crystal & case & method & remark & electron-impact total ionization cross section (TICS) at 50 eV [Å²] & electron-impact total ionization cross section (TICS) at 70 eV [Å²] & electron-impact total ionization cross section (TICS) at 100 eV [Å²] & electron-impact total ionization cross section (TICS) at 200 eV [Å²] & electron-impact total ionization cross section (TICS) at 500 eV [Å²] & electron-impact total ionization cross section (TICS) at 1000 eV [Å²] \\
\hline
gaseous Mg(SiMe3)2 & name: bis(trimethylsilyl)magnesium & binary-encounter-Bethe (BEB) theory on G0W0 levels//ωB97X-D3(BJ) & not checked against measurements & 30.9 & 31.3 & 29.4 & 22.1 & 12.4 & 7.42 \\
gaseous Ir(EtCp)(cod) & name: (1,5-cyclooctadiene)(ethylcyclopentadienyl)iridium & binary-encounter-Bethe (BEB) theory on G0W0 levels//ωB97X-D3(BJ) & not checked against measurements & 47.4 & 49.2 & 47.3 & 36.9 & 21.4 & 12.9 \\
gaseous HfCp(OH) & name: (cyclopentadienyl)(hydroxo)hafnium & binary-encounter-Bethe (BEB) theory on G0W0 levels//ωB97X-D3(BJ) & not checked against measurements; spin-contaminated & 19.7 & 20.3 & 19.4 & 15.1 & 8.79 & 5.31 \\
gaseous Mg(NH2)(NEt2) & name: amido(diethylamido)magnesium & binary-encounter-Bethe (BEB) theory on G0W0 levels//ωB97X-D3(BJ) & not checked against measurements & 19.8 & 20.7 & 19.9 & 15.5 & 8.96 & 5.39 \\
gaseous Sn(vinyl) & name: vinyltin & binary-encounter-Bethe (BEB) theory on G0W0 levels//ωB97X-D3(BJ) & not checked against measurements & 10.5 & 10.4 & 9.52 & 7.01 & 3.89 & 2.31 \\